First-principles data

At the DFT (LDA) level, RuIr [P4/mmm] shows a computed band gap of 0.0 eV. At the RPBE level, a (001)-oriented surface of monoclinic zinc tungsten oxide (d_slab = 10.0 Å) shows an ionization potential of 7.6 eV.